First-principles data

Q: What does LAK give for CuInSSe in Cc (remark: doubtful: it includes the strain energy of another functional's geometry)?
A: The E_form is -0.69 eV/atom.

Task: estimate the vdW-DF-cx result for Mg3BN3 in P4/mmm (-1.5% biaxial strain in the (001) plane).
Answer: E_strained − E_unstrained 4.569 meV atom⁻¹ and mean in-plane stress (negative in compression) -4.560 GPa

Task: estimate the TPSS result for orthorhombic CN in Pnnm, No. 58 ((010) plane strained biaxially by -3%).
Answer: theoretical E_gap 4.45 eV

Task: estimate the r2SCAN+rVV10+SOC result for hexagonal PbMgS2 in P63mc, No. 186.
Answer: E_form -1.05 eV/atom